crystal, symmetry, case, method, result
SnPt2S6, C2/m, -, r2SCAN+D3(BJ), a-axis lattice constant 11.34 angstrom; lattice constant b 3.578 angstrom; unit-cell parameter c 9.907 angstrom; ρ 6.317 g/cm3; average nearest-neighbor distance ⟨d_NN⟩ 2.403 angstrom; angle between the a and c axes of the conventional cell 113.5 °
Ag3SnSe4, I-42m, "substitutional Cu on the Ag site (site 2 of 2), 1 out of 12", r²SCAN, a-axis lattice constant 5.986 angstrom; unit-cell parameter c 11.94 angstrom; average of the 4 shortest interatomic distances from the doping site 2.400 angstrom; ΔV_atom/V_atom -1.664 %
Mg2In7, P-31m, -, r²SCAN, a-axis lattice constant 5.968 angstrom; unit-cell parameter c 7.294 angstrom; ρ 6.292 g/cm3; average nearest-neighbor distance ⟨d_NN⟩ 3.127 angstrom; shortest interatomic distance 3.125 angstrom
ordered LiCl0.75Br0.25, Pm-3m, -, r²SCAN, a-axis lattice constant 5.188 angstrom
TaMo3, P-1, "substitutional W on the Mo site (site 3 of 4), 1 out of 24", r²SCAN, a-axis lattice constant 3.186 angstrom; lattice constant b 4.496 angstrom; unit-cell parameter c 9.426 angstrom; average of the 8 shortest interatomic distances from the doping site 2.754 angstrom; ΔV_atom/V_atom 0.058 %
MgEr2, I4/mmm, -, PBEsol, a-axis lattice constant 3.625 angstrom; unit-cell parameter c 13.17 angstrom; ρ 6.887 g/cm3; average nearest-neighbor distance ⟨d_NN⟩ 3.271 angstrom; shortest interatomic distance 3.271 angstrom
open-framework silicon (Si24), -, "Ni substitutional (site 1 of 3), 1 out of 36", r²SCAN, a-axis lattice constant 3.776 angstrom; lattice constant b 10.74 angstrom; unit-cell parameter c 12.71 angstrom; average of the 4 shortest interatomic distances from the doping site 2.271 angstrom; ΔV_atom/V_atom -0.986 %
Mg3Y3RhCuZn, P3, -, r²SCAN, a-axis lattice constant 7.578 angstrom; unit-cell parameter c 3.908 angstrom
Ga2SSe2, Imm2, "substitutional As on the Se site, 1 out of 18", r²SCAN, a-axis lattice constant 3.828 angstrom; lattice constant b 11.38 angstrom; unit-cell parameter c 5.566 angstrom; average of the 3 shortest interatomic distances from the doping site 2.413 angstrom; ΔV_atom/V_atom -0.280 %
MAX-phase V2GaC, -, "substitutional Sb on the Ga site, 1 out of 8", r²SCAN, a-axis lattice constant 2.941 angstrom; unit-cell parameter c 12.76 angstrom; average of the 12 shortest interatomic distances from the doping site 2.832 angstrom; ΔV_atom/V_atom 1.434 %
wurtz-stannite copper zinc silicon sulfide, -, "substitutional Fe on the Zn site, 1 out of 4", HSE06, a-axis lattice constant 7.380 angstrom; lattice constant b 6.468 angstrom; unit-cell parameter c 6.152 angstrom; average of the 4 shortest interatomic distances from the doping site 2.374 angstrom; ΔV_atom/V_atom 0.169 %
LaPdBi2, C2/m, "substitutional Mg on the Bi site (4-fold site), 1 out of 16", PBEsol, a-axis lattice constant 6.639 angstrom; lattice constant b 6.640 angstrom; unit-cell parameter c 10.02 angstrom; average of the 4 shortest interatomic distances from the doping site 2.724 angstrom; ΔV_atom/V_atom -0.941 %